DFT results

[RPBE] diffusion of the pair of substitutional S and a vacancy on Ni sites along the (110) twin boundary in MnP-type NiSi (remark: not checked against measurements): defect segregation energy, E_seg, from the NiSi bulk to the boundary (negative for attraction) = -0.82 eV